* Ti2AlC [P63/mmc], Ar trapped at a vacancy of C: r²SCAN+rVV10 on rescaled r²SCAN geometries (remark: not checked against measurements) common logarithm of the vacancy content per matrix atom that puts half of the Ar in Ar–vacancy complexes at 100 °C -6.5, common logarithm of the vacancy content per matrix atom that puts half of the Ar in Ar–vacancy complexes at 400 °C -3.7, common logarithm of the vacancy content per matrix atom that puts half of the Ar in Ar–vacancy complexes at 800 °C -2.5
* TiSi [Pnma], Ar trapped at a vacancy of Ti: DFT (r2SCAN) (remark: not checked against measurements; the small cell strains the interstitial, raising its energy) common logarithm of the vacancy content per matrix atom that puts half of the Ar in Ar–vacancy complexes at 100 °C -61.4, common logarithm of the vacancy content per matrix atom that puts half of the Ar in Ar–vacancy complexes at 400 °C -34.3, common logarithm of the vacancy content per matrix atom that puts half of the Ar in Ar–vacancy complexes at 800 °C -21.8